Simulation summary

Formula, Symmetry, Method, Result, experiment
tetragonal HgO, -, r2SCAN+rVV10, calculated density 12.73 g cm⁻³; signed distance to the hull of all other phases (positive above) 133 meV atom⁻¹; cohesive energy (E_coh) 2.11 eV per atom; Fermi-level density of states 0.23 per eV per atom, "HgO (Pnma): density = 11.14 g/cm³ (298 K), cohesive energy = 401.32 kJ/mol, or 2.0797 eV per atom (298 K)"
Ru₃Sn₄As₃, "Im3̄m, #229", r2SCAN meta-GGA, calculated density 8.77 g cm⁻³; signed distance to the hull of all other phases (positive above) 124 meV atom⁻¹; cohesive energy (E_coh) 4.22 eV per atom; Fermi-level density of states 0.07 per eV per atom, -
U₂B₃C₂, "Cmmm, #65", r2SCAN meta-GGA, calculated density 10.57 g cm⁻³; signed distance to the hull of all other phases (positive above) 97 meV atom⁻¹; cohesive energy (E_coh) 6.80 eV per atom; Fermi-level density of states 0.47 per eV per atom, -
SrFeH₈, "P4/nmm, #129", r2SCAN meta-GGA, calculated density 3.12 g cm⁻³; signed distance to the hull of all other phases (positive above) 48 meV atom⁻¹; cohesive energy (E_coh) 2.73 eV per atom, -